{"compound": "diffusion of the pair of substitutional S and a vacancy on Si sites along the coincidence interface of Si-terminated CoSi2(111) with Ta-terminated WC-type TaN(0001)", "system": "7:12 heterointerface supercell, azimuthal angle 10.9°, misfit strain of -2.2% and -2.2% accommodated in TaN", "method": "RPBE", "remark": "the same calculation in r2SCAN missed its lab check; an idealized interface", "E_segr vs the same defect in bulk CoSi2 (<0 = bound) [eV]": -1.58}